Computed values

NiSi (space group Pnma), H-O pair (interstitial H and O off-centre on a vacant Ni site), MnP type structure, 96-site supercell, 4.38 Å apart, sharing no host neighbours, H beside 3 Ni and 2 Si, O beside 3 Si / r²SCAN / change in the relaxation volume on pairing: -0.2 Å³ / largest displacement of a host atom: 0.32 Å / Bader charge of H: -0.28 e / shortest H-Ni distance: 1.69 Å / Bader charge of O: -1.74 e / shortest O-Si distance: 1.73 Å
Co (space group Fm-3m), Mn-C pair (Mn on Co's site and interstitial C), 108-site supercell, 3.06 Å apart, sharing 3 host neighbours, C beside 6 Co / r²SCAN / change in the relaxation volume on pairing: 0.2 Å³ / largest displacement of a host atom: 0.11 Å / Bader charge of Mn: 0.53 e / shortest Mn-Co distance: 2.52 Å / displacement of Mn off the lattice site: 0.02 Å / Bader charge of C: -0.96 e
cubic Mo (molybdenum) (space group #229), interstitial N paired with Ta substituting for Mo, 108-site cell, d<sub>pair</sub> = 2.19 Å, 4 host neighbors in common, CN(N–Mo) = 5 / r²SCAN / change in the relaxation volume on pairing: -0.1 Å³ / largest displacement of a host atom: 0.36 Å / Bader charge of Ta: 0.79 e / shortest Ta-Mo distance: 2.77 Å / displacement of Ta off the lattice site: 0.07 Å / Bader charge of N: -1.55 e
hexagonal Ru (elemental ruthenium) (space group #194), interstitial-interstitial B–C complex, supercell of 96 sites, d(B–C) = 4.28 Å, no host neighbors in common, CN(B–Ru) = 6, CN(C–Ru) = 6 / r²SCAN / change in the relaxation volume on pairing: 0.1 Å³ / largest displacement of a host atom: 0.13 Å / Bader charge of B: -0.04 e / shortest B-Ru distance: 2.02 Å / Bader charge of C: -0.84 e / shortest C-Ru distance: 2.00 Å